Calculated properties

Task: estimate the transition-state theory on r²SCAN-D4//PBE0-D3(BJ) result for the gas-phase reaction BiH3 + NH3 → BiH2(NH2) + H2 (remark: not checked against measurements; the barrier from the reactants' complex may be much higher).
Answer: log10 of the rate per molecule in s⁻¹ under 100 Pa of the co-reactant (200 °C) -13.9, log10 of the rate per molecule in s⁻¹ under 100 Pa of the co-reactant (300 °C) -10.8 and log10 of the rate per molecule in s⁻¹ under 100 Pa of the co-reactant (400 °C) -8.6

Q: What does r²SCAN+rVV10 give for TiCl$_{4}$ on AlN(10$\bar{1}$0) with full OH coverage of the top Al atoms and full H coverage of the top N atoms (one per atom) (molecularly adsorbed at 1.08 per nm²) (remark: the surface is metastable, as it has a lower form)?
A: The net Bader charge on the adsorbate is -0.15 e and the vacuum level shift on adsorption is 1.25 eV.